{"formula": "CuCd₂ScTe₄ (copper cadmium scandium telluride)", "sg": "I4̄2m", "xc": "DFT-LDA", "formation energy per atom [eV/atom]": -0.45}
{"formula": "NbOBr₂", "sg": "C2/m", "xc": "SCAN+rVV10", "formation energy per atom [eV/atom]": -1.92}
{"formula": "TaW₇ intermetallic", "sg": "C2/m", "xc": "PET-MAD-S 1.6 (machine-learned potential)", "formation energy per atom [eV/atom]": -0.04}
{"formula": "Mo₃Zn intermetallic", "sg": "Pm3̄n", "xc": "r²SCAN+rVV10", "formation energy per atom [eV/atom]": 0.03}
{"formula": "Y₂CS", "sg": "R3̄m", "xc": "HSE", "remark": "doubtful: it includes the strain energy of another functional's geometry", "formation energy per atom [eV/atom]": -1.50}
{"formula": "Sc7Fe2Te2", "sg": "Imm2", "xc": "GGA-PBEsol", "formation energy per atom [eV/atom]": -0.53}
{"formula": "BaYAlO4", "sg": "Imma", "xc": "r²SCAN", "formation energy per atom [eV/atom]": -3.20}
{"formula": "Co₃Cu₂In intermetallic", "sg": "C2/m", "xc": "GGA-PBEsol", "formation energy per atom [eV/atom]": 0.20}